First-principles data

PBEsol+D3(BJ) predicts that AgAsO$_{3}$ (C2/m) (remark: doubtful: it includes the strain energy of another functional's geometry) has a formation energy per atom of -0.95 eV per atom.

r2SCAN predicts that Mn$_{2}$Ni$_{10}$Al$_{3}$Ga (Amm2) (remark: doubtful: it includes the strain energy of another functional's geometry) has a formation energy per atom of -0.37 eV per atom.

r2SCAN+D3(BJ) predicts that Re$_{2}$SSe$_{2}$Te (P$\bar{1}$) has a formation energy per atom of -0.45 eV per atom.

HSE06 predicts that Nb$_{3}$W$_{4}$Mo (P4mm) (remark: doubtful: it includes the strain energy of another functional's geometry) has a formation energy per atom of -0.03 eV per atom.

r2SCAN+D3(BJ) gives a sheet of InSbS (C2/m) (1 layer) a formation energy per atom of -0.38 eV per atom.

PBEsol predicts that Mo$_{8}$Rh$_{4}$Al$_{3}$Ni (I4/mmm) has a formation energy per atom of -0.14 eV per atom.

HSE06 gives MnPt$_{2}$Al (P4/mmm) (remark: not the ground state; doubtful: it includes the strain energy of another functional's geometry) a formation energy per atom of -1.02 eV per atom.

r2SCAN+rVV10 predicts that Hf2Zr3SSe9 (Cm) (remark: doubtful: it includes the strain energy of another functional's geometry) has a formation energy per atom of -1.60 eV per atom.

BEEF-vdW predicts that Sc2In2GaN5 (Immm) (remark: doubtful: it includes the strain energy of another functional's geometry) has a formation energy per atom of -0.53 eV per atom.

PET-OMAD-S (machine-learned potential) predicts that Ta5WAs6 (Amm2) has a formation energy per atom of -0.44 eV per atom.

PBEsol gives Nb$_{3}$CoRu$_{2}$Si$_{3}$ (Amm2) a formation energy per atom of -0.70 eV per atom.

r2SCAN gives Cd3S2Se (C2/c) a formation energy per atom of -0.69 eV per atom.